Calculated properties

3R-MoS2 (R3m), at 1 GPa / MACE-MPA-0+D3(BJ) (machine-learned potential) / frequency of the lowest Γ-point optical mode (negative values denote imaginary frequencies): 295.8 cm-1
ScGa2AlN4 (Cmmm), on the lattice of ScIn2AlN4 / DFT-PBEsol / frequency of the lowest Γ-point optical mode (negative values denote imaginary frequencies): -211.4 cm-1
KLiNb2O6 (R3) / DFT-PBEsol / frequency of the lowest Γ-point optical mode (negative values denote imaginary frequencies): 43.50 cm-1
VWCN (P3m1) / DFT-PBEsol / frequency of the lowest Γ-point optical mode (negative values denote imaginary frequencies): 248.8 cm-1
AgAuTe (Cmcm) / DFT-PBEsol / frequency of the lowest Γ-point optical mode (negative values denote imaginary frequencies): 24.90 cm-1
Ir2CoNiAl4 (P4/mmm) / PET-OMat-S (machine-learned potential) / frequency of the lowest Γ-point optical mode (negative values denote imaginary frequencies): 106.0 cm-1
TaSi2CGe2 (P3m1) / PET-MAD-S 1.6 (machine-learned potential) / frequency of the lowest Γ-point optical mode (negative values denote imaginary frequencies): 66.08 cm-1
InGaMgO4 (R3m), +3% biaxial strain in the (0001) plane, other dimensions held / DFT-PBEsol / frequency of the lowest Γ-point optical mode (negative values denote imaginary frequencies): 98.81 cm-1 / average high-frequency dielectric constant: 4.208 / directionally averaged long-wavelength refractive index: 2.051
RbNaH2O2 (Pm), +2% biaxial strain in the (001) plane / SevenNet-0 (machine-learned potential) / frequency of the lowest Γ-point optical mode (negative values denote imaginary frequencies): 60.30 cm-1
InAlAsSb (Pmm2), +1.5% biaxial strain in the (100) plane / DFT-PBE / frequency of the lowest Γ-point optical mode (negative values denote imaginary frequencies): 58.99 cm-1
MgSnN2 (R3m), +1% biaxial strain in the (11-20) plane / DFT-PBEsol / frequency of the lowest Γ-point optical mode (negative values denote imaginary frequencies): 119.7 cm-1
Sc2GaAl2P5 (Imm2) / SevenNet-0 (machine-learned potential) / frequency of the lowest Γ-point optical mode (negative values denote imaginary frequencies): 46.09 cm-1